Relaxed structures from a DFT study of the aqueous oxidation of the Si-H bond of SiH3-H by ClO⁻; 3 further explicit waters

They can include metastable forms and fragments. Learned potentials proposed many of the starting structures.

The reactants' complex (1 Cl, 10 H, 4 O and 1 Si atoms, charge -1, singlet), relaxed in B3LYP-D4 in a continuum of water:
16
pbc="F F F"
Si 1.112 2.106 -0.154
H 1.907 2.88 0.835
O -1.221 -1.23 -1.442
Cl -0.904 0.07 -2.496
O -2.229 -0.303 0.801
O 0.081 -1.267 2.101
O 1.029 -2.121 -0.415
H -0.261 1.922 0.371
H 1.761 0.793 -0.372
H 1.066 2.863 -1.429
H -1.865 -0.614 -0.089
H -2.158 0.663 0.777
H -0.761 -0.89 1.759
H 0.512 -1.603 1.283
H 0.196 -1.759 -0.859
H 1.735 -1.509 -0.672

The products' complex (1 Cl, 10 H, 4 O and 1 Si atoms, charge -1, singlet), relaxed in B3LYP-D4 in a continuum of water:
16
pbc="F F F"
Si 2.055 0.826 1.204
H -0.154 0.579 0.508
O 0.76 0.181 0.399
Cl -2.737 -1.106 -1.516
O 0.216 -0.191 -2.385
O -0.466 -2.408 0.355
O -1.745 1.023 0.546
H 3.236 0.03 0.801
H 1.868 0.74 2.675
H 2.257 2.25 0.832
H 0.561 -0.05 -1.48
H -0.708 -0.479 -2.225
H 0.087 -1.606 0.444
H -1.204 -2.104 -0.215
H -2.148 0.406 -0.115
H -1.877 1.909 0.175

An intermediate (1 Cl, 10 H, 4 O and 1 Si atoms, charge -1, singlet), relaxed in B3LYP-D4 in a continuum of water:
16
pbc="F F F"
Si -0.163 -2.843 -0.495
H -1.516 -2.227 -0.645
O 0.24 -0.792 -0.413
Cl 1.877 -0.366 -0.181
O 1.124 2.722 -1.158
O -0.78 3.041 0.931
O -1.097 0.345 1.602
H 0.468 -2.913 0.853
H -0.618 -4.308 -0.58
H 0.774 -2.864 -1.654
H 1.491 1.847 -0.935
H 1.879 3.326 -1.088
H -0.123 2.985 0.205
H -0.926 2.102 1.191
H -0.614 -0.107 0.851
H -2.017 0.053 1.514
